bare β-Ga2O3 (010) surface, surface Ga atom (bonded to 5 O; 1.7 Å below the adsorbate-free surface's top heavy atom) beside intact adsorbed hexafluoroacetylacetone (enol), coverage 0.73 per nm²
functional: HSE06 ΔSCF on r2SCAN+rVV10 geometries
remark: its lab check passed, but had no case like this; the surface is metastable, as it has a lower form; its calibration, in a metal, may not carry over; at best metastable, as a reacted form is lower; a bond of the surface opens
Ga 2p3/2 binding energy (referenced to the vacuum level of the adsorbate-free surface, calibrated to one measured line): 1123.26 eV